Computed values

1. GaAl₂N₃ (100) surface (space group C2/m, no. 12), thickness t = 6.2 Å: PBEsol surface energy 1.28 J/m^2
2. Zr₄TaN₄ (001) surface (space group I4/m, no. 87), thickness t = 9.2 Å: r2SCAN+SOC surface energy 1.68 J/m^2
3. InSn₃Se₄ (110) surface (space group P4/mmm, no. 123), thickness t = 14.8 Å: BEEF-vdW (remark: doubtful: it includes the strain energy of another functional's geometry) surface energy 0.25 J/m^2
4. IrCo3Ni2 (space group P3m1), (11-20) surface, 3.8 Å film: PBEsol+SOC surface energy 2.79 J/m^2